Calculated properties

Formula; Space group; System; Theory; Theoretical Eg [eV]
LaNi3Zn2; -; (110) thin film, around 12 Å in thickness, indices relative to the ordered structure's axes; HSE06 hybrid DFT; 0.00
BaRh2Sb; R-3m; (10-10) surface, 3.9 Å film; HSE06 hybrid DFT; 0.00